{"compound": "Ta3TiW4", "space_group": "Pmm2, No. 25", "method": "PET-OMAD-S (machine-learned potential)", "bulk modulus [GPa]": 228}